Calculated properties

| formula | space group | case | measured | theory | remark | result |
|---|---|---|---|---|---|---|
| gas-phase fragmentation pathway [BrF]⁻ → [F]⁻ + Br | - | - | - | ωB97M-V//ωB97X-D3(BJ) | not checked against measurements | D(0 K) 1.49 eV |
| gas-phase dissociation Fe(C4H6)(CO) → Fe(CO) + 1,3-C4H6 | - | ligand: butadiene | - | B2GP-PLYP-D3(BJ)//ωB97X-D3(BJ) | not checked against measurements; a ground state's spin is unsure | dissociation energy at 0 K 2.28 eV |
| gaseous TaCl3(NEtMe) | - | name: trichloro(ethylmethylamido)tantalum | - | ωB97X-D3(BJ) | - | maximum Hirshfeld spin population on a single Cl atom 0.06; Hirshfeld spin on the ethylmethylamide ligand 0.05 |
| gaseous Sn(acac) | - | name: (acetylacetonato)tin | - | CCSD(T)//ωB97X-D3(BJ) | not checked against measurements | vertical ionisation energy (VIE) 5.81 eV; adiabatic IE 5.61 eV; vertical electron affinity 0.07 eV |
| the gas-phase ligand exchange Al(CH3)2Cl + Si2H6 → AlH(CH3)2 + SiH3SiH2Cl | - | - | - | ωB97M-V//ωB97X-D3(BJ) | - | transmission coefficient κ (Eckart tunneling, highest TS, 100 °C) 1; transmission coefficient κ (Eckart tunneling, highest TS, 200 °C) 1; transmission coefficient κ (Eckart tunneling, highest TS, 300 °C) 1; transmission coefficient κ (Eckart tunneling, highest TS, 400 °C) 1 |
| Mo at the (20-21)[1-210] symmetric tilt grain boundary in hcp Ru | - | one solute atom per 0.72 nm² | - | RPBE | the same calculation in r2SCAN missed its lab check | ΔE_seg for the most stable segregation site, bulk Ru substitutional reference (negative = attractive) -0.19 eV |
| gaseous Hf(SH) | - | name: (sulfanyl)hafnium | - | B2GP-PLYP-D3(BJ)//ωB97X-D3(BJ) | not checked against measurements | vertical detachment energy (VDE) of the structurally rearranged anion 1.83 eV |
| gallium zinc oxide (amorphous, 1 Ga per 5 Zn) | - | Zn atom (bonded to 4 O; 3.52 Å from the defect) at interstitial H (charge +1; as a hydroxyl; nearest metals Ga at 2.3 Å, Zn at 2.6 Å, Ga at 2.7 Å, Zn at 2.9 Å and Zn at 3.1 Å) | - | LAK on r2SCAN geometries | such values missed their lab check; a learned potential made the glass | ⁶⁷Zn NQCC (C_Q) 27.3 MHz |
| monocation [Ru(C₇H₃NO₄)(H₂O)₃]⁺ in water solution | - | octahedral, doublet, ligand bound by 2 carboxyl O and 1 ring N; ligand, in any protonation state: dipicolinate | - | ωB97M-V/SMD//B3LYP-D4 with 12 explicit outer waters | - | total IAO charge on the outer water molecules 0.34 e |
| hydroxylated monoclinic HfO₂(001) (bridging OH density 7.6 nm⁻²) | - | band of the Hf-Cl stretch of Cl bonded to Hf (2 modes per cell) at the reacting site after the step O-H* + HfCl4 → O-HfCl3* + HCl, slab model with a cell area of 1.1 nm² | - | rev-vdW-DF2 | the product may have lower forms | average interatomic distance in the bonds that stretch 2.398 Å |
| surface dissociation step CHNH* + * → CNH* + H* on N/Ti-terminated TiN(100) | - | - | - | r2SCAN+rVV10//rev-vdW-DF2 | not checked against measurements | ΔE of reaction with adsorbates at infinite separation 1.14 eV |
| isolated Fe⁰–Lu⁰ atom pair | - | different orbitals for different spins, lowest state found | - | scalar-relativistic r2SCAN | - | net number of unpaired electrons at 0.7 Å 1; net number of unpaired electrons at 0.8 Å 1; net number of unpaired electrons at 0.9 Å 1; net number of unpaired electrons at 1 Å 1; net number of unpaired electrons at 1.1 Å 1; net number of unpaired electrons at 1.2 Å 1 |
| diamond cubic Si | Fd-3m | P on Si's site | Si (Fd-3m): defect level above the valence band = 1.056 eV (for P, donor), defect level below the conduction band = 0.045 eV (for P, donor, 0/+) | HSE06 + a hydrogenic model with r2SCAN's band mass | this method missed its lab check | (1+/0) CTL above the VBM 1.11 eV; (1+/0) CTL below the CBM 0.03 eV |
| wurtzite Al₀.₇₅Sc₀.₂₅N with substitutional Ca (4.17% of cations) and substitutional O (4.17% of anions) | - | relaxed lattice parameters and positions (zero stress), one Al₃₄Sc₁₂Ca₂N₄₆O₂ SQS, no configurational averaging | - | r2SCAN+rVV10 | this method missed its lab check | ε∞ (E ⊥ c) 4.79; high-frequency dielectric constant parallel to the c axis 4.99 |
| bare monoclinic ZrO2(-111) | - | etch step COF2(g) → COF (on 1 O and 1 Zr) + F (on 1 Zr) (COF2 breaking its C-F bond), 1.33 nm² cell | - | HSE06-D3(BJ)//r2SCAN+rVV10 | not checked against measurements | reactant adsorption energy (negative if bound) -0.60 eV; E(product) − E(separated reactants) -3.01 eV |
| gaseous MoCl4(OEt) | - | name: tetrachloro(ethoxo)molybdenum | - | B2GP-PLYP-D3(BJ)//ωB97X-D3(BJ) | not checked against measurements; the ion is at best metastable | adiabatic IE 8.15 eV |
| low-density a-InGaZnO₄ (ρ = 4.75 g/cm³) | - | Zn atom (neighbours O at 1.96, 1.97, 2.02 and 2.11 Å; nearest metal Zn at 2.99 Å; 4.05 Å from the defect) at an O vacancy (charge +1; the missing O was bonded to 1 In, 1 Ga and 1 Zn; nearest metals In at 1.8 Å, Zn at 2.0 Å, Ga at 2.8 Å, In at 3.6 Å and Zn at 4.0 Å) | - | DFT-r2SCAN | not checked against measurements; a learned potential made the glass; the isotropic part lacks core polarization; this form is never the stable one in HSE06 | A_iso(⁶⁷Zn) -5.6 MHz; smallest-magnitude principal value of the ⁶⁷Zn hyperfine tensor -5.3 MHz; ⁶⁷Zn HFC tensor principal value of intermediate magnitude -5.5 MHz; principal ⁶⁷Zn HFCC (largest in magnitude) -5.9 MHz |
| corundum (aluminium oxide) | - | interstitial argon (Arᵢ) | - | DFT-r2SCAN | the guest may have taken a host atom's site; this charge state isn't settled; may be far off, from a poor partition | QTAIM charge of the Ar atom with the defect in the +4 charge state -0.09 e |
| intermediate in the aqueous cleavage of the B-O bond of B(OH)F-OSi(OH)3 (a cluster model of borosilicate glass) by HF2⁻ | - | 3 further explicit waters, etchant at 1 mol/L, associative path; at this point: adduct | - | B3LYP-D4/C-PCM | - | d(B–O) for the bond to the leaving group 1.437 Å |
| dissociation of adsorbed CH₂N into adsorbed CH₂ and N on Mo(110) | - | - | - | optB88-vdW//rev-vdW-DF2 | not checked against measurements | ΔE of reaction with adsorbates at infinite separation -0.53 eV |
| gas-phase reaction BiH2(NH2) → BiH2 + NH2 | - | - | - | a collision-limit estimate on ωB97M-V//PBE0-D3(BJ) | not checked against measurements | upper bound on log10(k∞/s⁻¹) at 200 °C -6.0; upper bound on log10(k∞/s⁻¹) at 300 °C -2.0; upper bound on log10(k∞/s⁻¹) at 400 °C 0.9 |
| gaseous Si(NMe2)3(OiPr) | - | name: tris(dimethylamino)(isopropoxy)silane | - | binary-encounter-Bethe (BEB) theory on Hartree-Fock orbitals with an ωB97M-V threshold | not checked against measurements | maximum total ionisation cross section by electron impact 34.7 Å²; incident electron energy at maximum ionization cross section 78 eV |
| W_6 on clean β-Mo₂N(001) | - | lowest total energy among the structures sampled, no cluster-surface reaction | - | RPBE | the same calculation in r2SCAN+rVV10 missed its lab check; rests on an intact structure that is metastable against reacting with the surface | average adatom–adatom binding energy per atom of the cluster, isolated-adatom reference (positive = attractive) 1.13 eV; single-atom removal energy, referenced to an isolated adatom on the surface 1.39 eV; ΔE per atom relative to bulk metal 1.82 eV; average binding energy per atom of the supported cluster, free-atom reference (positive = bound) 5.84 eV; fragmentation energy, N → 4 + 2 atoms, both fragments adsorbed 2.23 eV; fragmentation energy, N → 3 + 3 atoms, both fragments adsorbed 2.94 eV |
| amorphous In-Ga-Zn-O (In:Ga:Zn = 1:1:2) | - | O atom (bonded to 2 Ga and 1 Zn; 2.69 Å from the defect) at an O vacancy holding two H (charge +2; as one H on metal and a hydroxyl; the missing O was bonded to 2 In and 2 Zn; nearest metals Zn at 1.8 Å, In at 2.1 Å, In at 2.4 Å, Zn at 3.0 Å and Ga at 3.4 Å) | - | LAK on r2SCAN geometries | such values missed their lab check; a learned potential made the glass | C_Q(¹⁷O) 3.82 MHz |
| MoO₂Br₂* + SiI₃* → MoO₂Br* + SiBrI₃* on tetragonal MoSi₂(112) (Si termination) | - | - | - | RPBE//rev-vdW-DF2 | this method puts whole depositions too far uphill; the surface itself rearranges | ΔE of reaction with adsorbates at infinite separation 0.23 eV |
| pristine NiAl (110) facet | - | surface Ni atom (bonded to H, 6 Al and 4 Ni, and to B of the adsorbate; 0.1 Å below the adsorbate-free surface's top heavy atom) beside intact adsorbed BH3, adsorption density 1.08 nm⁻² | - | PBEsol ΔSCF on r2SCAN+rVV10 geometries | its lab check passed, but had no case like this | Ni 2p3/2 core-level binding energy relative to EF (calibrated against one experimental peak) 852.89 eV; ΔBE(Ni 2p3/2) vs. the substrate peak 0.02 eV |
| 3C-SiC | F-43m | interstitial Ti, in the lowest form on its migration path | - | DFT-PBEsol | not checked against measurements | isotropic elastic dipole in charge state +4 with the Fermi level at the VBM (positive for lattice expansion) 23.3 eV |
| adsorbate-free Si(001)-(2×1) | - | neutral Sn atom on Si's site, 2.36 nm² simulation cell | - | RPBE//r2SCAN+rVV10 | r2SCAN+rVV10 missed its lab check | segregation energy from layer 9 to layer 6, negative if favorable -0.02 eV |
| Cl on O's site in amorphous In-Zn oxide (In:Zn = 2:1) | - | Fermi level at the conduction band minimum, against ½Cl2 and ½O2 | - | DD-PBE0 | a learned potential made the glass; not checked against measurements; some sites trap no further electrons | standard deviation of the formation energy over sites, charge state +1 0.34 eV |
| W₄₅N₃₀O₂₅ (amorphous) | - | rapidly cooled from the liquid state | - | DFT-PBEsol | not fully relaxed; a learned potential made the glass | mass density (ρm) 11.9 g cm⁻³ |
| gaseous MoClBr4 | - | name: tetrabromochloromolybdenum | - | binary-encounter-Bethe (BEB) theory on Hartree-Fock orbitals with an ωB97M-V threshold | not checked against measurements; its ionization threshold is unsure; Hartree-Fock's electronic state may differ from DFT's | electron-impact ionization rate constant (Maxwellian EEDF, Te = 2 eV) 5.4e-16 m³/s; electron-impact ionization rate constant (Maxwellian EEDF, Te = 3 eV) 4.7e-15 m³/s; electron-impact ionization rate constant (Maxwellian EEDF, Te = 5 eV) 3.2e-14 m³/s; electron-impact ionization rate constant (Maxwellian EEDF, Te = 10 eV) 1.6e-13 m³/s |
| gaseous BH(OiPr)⁻ | - | singlet, anion of: hydrido(isopropoxo)boron | - | ωB97X-D3(BJ) | - | Hirshfeld charge q(B) -0.46 e; Hirshfeld charge of the lone H atom attached to the central B atom -0.17 e; Hirshfeld (stockholder) charge of the isopropoxy moiety -0.37 e |